{"formula": "perovskite SrHfO3 with 1 Mg for Sr in 8 formula units", "case": "stress-free, space group Pm, pseudocubic axes a ≤ b ≤ c, single domain at 0 K and fixed strain", "xc": "DFT (PBEsol)", "remark": "the same calculation in r2SCAN+rVV10 missed its lab check", "lowest principal static permittivity": 24.3, "middle principal static permittivity": 27.4, "highest principal static permittivity": 29.8}
{"formula": "anatase cell of 16 TiO2 units in which yttrium replaces 2 of the titanium atoms and 1 oxygen atom is missing", "case": "most stable configuration found, cell and ions fully relaxed, P1 symmetry, ideal anatase axes (a ≤ b), single-domain response at fixed strain, T = 0 K", "xc": "DFT (PBEsol)", "remark": "the same calculation in r2SCAN+rVV10 missed its lab check; the anatase cell is probably only metastable; functionals disagree on whether it's polar; the cell is polar, so this may be a frozen ferroelectric's response", "lowest principal static permittivity": 24.2, "middle principal static permittivity": 48.2, "highest principal static permittivity": 55.4}
{"formula": "rutile TiO2–HfO2 with (110) superlattice ordering", "case": "2 cation layers alternating with 1, unstressed P-1 phase, parent rutile axes with a ≤ b, single-domain state at 0 K, strain held fixed", "xc": "DFT-LDA", "remark": "the same calculation in r2SCAN+rVV10 missed its lab check; the rutile cell can't hold a distortion that may lower it; undoped rutile TiO2 comes out much too soft", "lowest principal static permittivity": 28.0, "middle principal static permittivity": 66.3, "highest principal static permittivity": 164}
{"formula": "rutile cell of 12 TiO2 formula units in which 2 Zn and 4 Ta occupy Ti sites", "case": "lowest arrangement found, stress-free, space group Cmm2, the ideal rutile cell's axes a ≤ b, single domain at 0 K and fixed strain", "xc": "DFT (PBEsol)", "remark": "the same calculation in r2SCAN+rVV10 missed its lab check; undoped rutile TiO2 comes out much too soft", "lowest principal static permittivity": 58.0, "middle principal static permittivity": 58.8, "highest principal static permittivity": 123}
{"formula": "perovskite SrHfO3 with 1 Sr replaced by La and 1 O by N in a supercell of 8 formula units", "case": "lowest-energy config. found, stress = 0, SG Pm, pseudocubic a ≤ b ≤ c, single domain, 0 K, const. strain", "xc": "r²SCAN+rVV10 with PBEsol's Born charges and ε∞", "remark": "this method missed its lab check", "lowest principal static permittivity": 27.5, "middle principal static permittivity": 30.2, "highest principal static permittivity": 30.3}
{"formula": "Be-alloyed rock-salt MgO containing 2 Be in place of Mg per 16 formula units", "case": "one quasi-random cell, (111) film at +2% biaxial strain, space group P1, pseudocubic axes a ≤ b ≤ c, single domain at 0 K and fixed strain", "xc": "DFT-LDA", "remark": "the same calculation in r2SCAN+rVV10 missed its lab check; r2SCAN+rVV10 misses the rise in permittivity seen in real (Be,Mg)O films", "lowest principal static permittivity": 9.76, "middle principal static permittivity": 10.3, "highest principal static permittivity": 10.9}
{"formula": "rutile TiO2–GeO2 with (100) superlattice ordering", "case": "alternating 3 and 1 cation planes, relaxed to zero stress, space group P2/m, ideal rutile axes, single-domain response at constant strain and 0 K", "xc": "r²SCAN+rVV10 with PBEsol's Born charges and ε∞", "remark": "this method missed its lab check; undoped rutile TiO2 comes out much too soft", "lowest principal static permittivity": 42.9, "middle principal static permittivity": 69.8, "highest principal static permittivity": 202}
{"formula": "rutile cell of 16 TiO2 formula units with 2 Ti replaced with Al and 1 O atom removed", "case": "+1% biaxially strained (101) film, most stable arrangement identified, space group P1, axes as in ideal rutile, single-domain state at constant strain and 0 K", "xc": "r²SCAN+rVV10 with PBEsol's Born charges and ε∞", "remark": "this method missed its lab check; the rutile cell can't hold a distortion that may lower it; functionals disagree over twofold along one direction; for one orientation of the dopants; the cell is polar, so this may be a frozen ferroelectric's response; undoped rutile TiO2 comes out much too soft", "lowest principal static permittivity": 70.0, "middle principal static permittivity": 151, "highest principal static permittivity": 377}
{"formula": "rutile cell of 8 TiO2 formula units with 2 Ti replaced with Al and 1 O atom removed", "case": "most stable structure found, P1 symmetry, monodomain (101) film epitaxially constrained to IrO2, axes referred to ideal rutile, evaluated at fixed strain and 0 K", "xc": "DFT-LDA", "remark": "the same calculation in r2SCAN+rVV10 missed its lab check; undoped rutile TiO2 comes out much too soft", "lowest principal static permittivity": 28.1, "middle principal static permittivity": 35.6, "highest principal static permittivity": 69.8}
{"formula": "rutile cell of 8 TiO2 formula units in which 1 Ga and 1 P occupy Ti sites", "case": "lowest-energy configuration found, relaxed to zero stress, space group P1, ideal rutile axes with a ≤ b, single domain at 0 K and constant strain", "xc": "DFT (PBEsol)", "remark": "the same calculation in r2SCAN+rVV10 missed its lab check; functionals give different space groups; the cell is polar, so this may be a frozen ferroelectric's response; undoped rutile TiO2 comes out much too soft", "lowest principal static permittivity": 78.9, "middle principal static permittivity": 82.4, "highest principal static permittivity": 88.9}
{"formula": "perovskite SrTiO3 with 1 Sr replaced by La and 1 Ti by Al in a supercell of 4 formula units", "case": "lowest arrangement found, (110) film clamped to the lattice of SrRuO3, space group P1, pseudocubic axes a ≤ b, single domain at 0 K and fixed strain", "xc": "DFT (PBEsol)", "remark": "the same calculation in r2SCAN+rVV10 missed its lab check; functionals disagree on how polar it is; for one orientation of the dopants; the cell is polar, so this may be a frozen ferroelectric's response; omits the quantum motion that keeps real SrTiO3 non-polar", "lowest principal static permittivity": 81.2, "middle principal static permittivity": 113, "highest principal static permittivity": 171}
{"formula": "BaTiO3 perovskite with 1 Ca on Ti sites and 1 oxygen vacancy per 8 f.u.", "case": "lowest-energy config. found, stress = 0, SG Pm, pseudocubic a ≤ b ≤ c, single domain, 0 K, const. strain", "xc": "DFT-LDA", "remark": "the same calculation in r2SCAN+rVV10 missed its lab check; a lower form of the perovskite cell exists; a very soft mode makes the permittivity uncertain along one axis; functionals give different space groups; the cell is polar, so this may be a frozen ferroelectric's response", "lowest principal static permittivity": 26.2, "middle principal static permittivity": 28.0, "highest principal static permittivity": 310}